DFT results

formula, case, theory, remark, result
"hydroxylated monoclinic HfO2(-111), with 2.3 terminal OH and 2.3 bridging OH per nm²", "reaction O-Hf(NMe2)3* + O3 → O-Hf(NMe2)2(NMeCH2-OOOH)* (oxidant's insertion; following O-H* + Hf(NMe2)4 → O-Hf(NMe2)3* + HNMe2; the grafted Hf is bonded to two O of the surface), 1.31 nm² cell", rev-vdW-DF2//r2SCAN+rVV10, not checked against measurements, ΔE_rxn from the separated reactants to the product -2.22 eV
a-InGaZnO (In:Ga:Zn = 1:1:4) with one O atom replaced by N, "at an O site originally bonded to Ga at 1.82 Å, Zn at 1.89 Å, Zn at 1.92 Å", HISS, "a learned potential made the glass; not checked against measurements, and a related check on crystals missed; a single hole may be bound too weakly; one site in one model", E_c − ε(+/0) 2.46 eV; E_c − ε(0/-) 0.06 eV; ε(+/0) − E_v 0.86 eV; ε(0/-) − E_v 3.25 eV
"methylated amorphous SiO2 as a model for SiOCH, with 2.8 Si–CH3 nm⁻² and 1.4 OH nm⁻²", "reaction O-H* + PH3 → O-PH2* + H2, 1.45 nm² cell", r2SCAN+rVV10, this method missed its lab check on barriers; one patch of a glass that a learned potential made; the slab may have a lower form, energy barrier with respect to the adsorbed state 3.04 eV; transition-state energy referenced to the reactants at infinite separation 2.63 eV
iridium (111) surface with a quarter of its top-layer atoms replaced by gallium, -, r2SCAN+rVV10, the added element's arrangement is assumed, "ε_d (surface-layer Ir, E_F = 0) -2.09 eV"
In-Zn-O in the amorphous phase (In:Zn at. ratio 1:3), "Zn atom (bonded to 4 O; 3.16 Å from the defect) at an O vacancy holding one H (charge +1; as H on metal; the missing O was bonded to 2 In and 2 Zn; nearest metals Zn at 1.8 Å, Zn at 2.3 Å, In at 2.5 Å, In at 2.6 Å and Zn at 2.8 Å)", LAK on r2SCAN geometries, such values missed their lab check; a learned potential made the glass, ⁶⁷Zn quadrupolar coupling constant C_Q 17.8 MHz
"CH3NCH2/C54-TiSi2(131) (Si/Ti-terminated, axis convention a < b < c)", -, rev-vdW-DF2, this method missed its lab check, "adsorption energy E_ads (negative = bound) -2.22 eV; formation energy relative to CH4(g), NH3(g) and H2(g) 0.89 eV"
monoclinic ZrO2, "Hg-on-Zr substitution (Hg_Zr), net spin 0 μB at charge +2 and 1 μB at charge +1", HISS, such values missed their lab check, luminescence band width at 0 K for capture of an electron by the defect with charge +2 0.58 eV
monolayer puckered SnSe (free-standing) containing Sb_Sn, -, HSE06, -, stable charge state at midgap Fermi level 1 e; upper end of the range of stable charges 1 e; smallest stable q (signed) -1 e
bare W(110), "reaction AlMe2(OiPr) → AlC4H10O* + CH3* (AlMe2(OiPr) = isopropoxodimethylaluminium) at a full inhibitor layer of butanethiol (bound by BuSH → C4H9* + S* + ½ H2; 2.7 per nm²), less one molecule per cell,, 1.48 nm² cell, gas at 10 Pa", transition-state theory on r2SCAN+rVV10, not checked against measurements; with estimated vibrations, "Arrhenius activation energy of the reaction from the adsorbed state at 250 °C 0.32 eV; log10 of the prefactor of the reaction from the adsorbed state in s⁻¹ at 250 °C 13.1; log10 of the rate constant from the adsorbed state in s⁻¹ at 250 °C 10.0; decadic logarithm of the reverse reaction rate constant, k in s⁻¹, at 250 °C 9.8; log10 of the forward rate per site in s⁻¹ at 250 °C, ignoring the reverse reaction 4.3"
vapor-phase ligand metathesis of ZrF4 with AlI3 giving ZrF3I and AlFI2, -, collision-limit rate theory on PBE0-D3(BJ)//ωB97X-D3(BJ), "not checked against measurements; no saddle was found, and the real rate may be far lower; the pair may be trapped as a complex", base-10 logarithm of an upper limit to the limiting high-pressure rate constant k_∞ in cm³ molecule⁻¹ s⁻¹ at 100 °C -10.1; base-10 logarithm of an upper limit to the limiting high-pressure rate constant k_∞ in cm³ molecule⁻¹ s⁻¹ at 200 °C -9.9; base-10 logarithm of an upper limit to the limiting high-pressure rate constant k_∞ in cm³ molecule⁻¹ s⁻¹ at 300 °C -9.8; base-10 logarithm of an upper limit to the limiting high-pressure rate constant k_∞ in cm³ molecule⁻¹ s⁻¹ at 400 °C -9.7
gaseous CrOF2, name: difluorooxochromium, binary-encounter-Bethe (BEB) theory on Hartree-Fock orbitals with an ωB97M-V threshold, not checked against measurements; Hartree-Fock's electronic state may differ from DFT's, "rate coefficient for ionization by electron impact (Maxwell–Boltzmann distribution, k_BT_e = 2 eV) 1.5e-17 m³/s; rate coefficient for ionization by electron impact (Maxwell–Boltzmann distribution, k_BT_e = 3 eV) 2.3e-16 m³/s; rate coefficient for ionization by electron impact (Maxwell–Boltzmann distribution, k_BT_e = 5 eV) 2.7e-15 m³/s; rate coefficient for ionization by electron impact (Maxwell–Boltzmann distribution, k_BT_e = 10 eV) 2.2e-14 m³/s"
one N atom replacing one O atom in a-InGaZnO4 cooled at a rate of 270 K ps⁻¹, "Fermi level at the conduction band minimum, against ½N2 and ½O2", HSE06, "a learned potential made the glass; not checked against measurements, and a related check on crystals missed", "std. dev. of formation energy over sites, q = +1 0.47 eV; std. dev. of formation energy over sites, q = -1 0.34 eV"